DFT results

DD-r²SCAN gives the (W(Hf) + v(O)) complex in monoclinic hafnium(IV) oxide (P21/c) (at the O site with 3 Hf neighbors (average distance 2.08 Å), spin moment 3 μB in the -1 charge state and 2 μB in the -2 charge state) (remark: the spin is unsure; the carrier changes its orbital on the way; from an extrapolated curve; such barriers missed their lab check, and real ones can be far lower) a classical capture barrier from the configuration-coordinate curves (electron capture at charge -1) of 0.00 eV.
DD-r²SCAN gives Os(Ti) in rutile titanium(IV) oxide (P42/mnm) (N↑ − N↓ equivalent to 1 μB at q = +3 and 2 μB at q = +2) (remark: depends on the cell's size; from an extrapolated curve; such barriers missed their lab check, and real ones can be far lower) a classical capture barrier from the configuration-coordinate curves (electron capture at charge +3) of 1.08 eV.
DD-r²SCAN predicts that the (C(O) + H(i)) complex in beta-gallium sesquioxide (C2/m) (O site with Ga coordination number 3 and average bond distance 1.91 Å, supercell moment 0 μB for charge +3, 1 μB for charge +2, metastable atomic arrangement for charge +3) (remark: it has rearranged away from the named sites; one charge is never the lowest (negative U); from an extrapolated curve; such barriers missed their lab check, and real ones can be far lower) has a classical capture barrier from the configuration-coordinate curves (electron capture at charge +3) of 0.46 eV.
r2SCAN predicts that the (F(C) + v(C)) complex in 4H-carborundum (C(k) and C(k) sites, total magnetization 1 μ_B (q = 0) and 0 μ_B (q = -1)) (remark: the carrier changes its orbital on the way; one vibration describes it poorly; such barriers missed their lab check, and real ones can be far lower) has a classical capture barrier from the configuration-coordinate curves (electron capture at charge 0) of 0.11 eV, a Marcus capture barrier (electron capture at charge 0) of 0.01 eV and a Marcus capture barrier (hole capture at charge -1) of 0.66 eV.